Within DFT (PBEsol), a neutral missing bismuth atom (v<sub>Bi</sub>) (site 1 of 4) in Bi<sub>4</sub>P<sub>2</sub>Te<sub>5</sub>Se (No. 156) (36 atoms per supercell, pure elements as reference) is found to have a formation energy E<sub>f</sub> of 1.54 eV.
A neutral hydrogen self-interstitial (H<sub>i</sub>) in RbKH<sub>2</sub> (No. 166) (28 atoms per supercell, pure elements as reference) was studied in DFT-LDA (remark: doubtful: it includes the strain energy of another functional's geometry), where its formation energy E<sub>f</sub> equals 0.96 eV.
A neutral missing scandium atom (v<sub>Sc</sub>) in ScInO<sub>3</sub> (No. 155) (40 atoms per supercell, pure elements as reference) was studied in MACE-MPA-0 (machine-learned potential), where its formation energy E<sub>f</sub> equals 12.35 eV.
Neutral antisite silver on the germanium sublattice (Ag<sub>Ge</sub>) in HfAgGe (No. 139) (30 atoms per supercell, pure elements as reference) was studied in PET-OMat-S (machine-learned potential), where its formation energy E<sub>f</sub> equals 1.52 eV.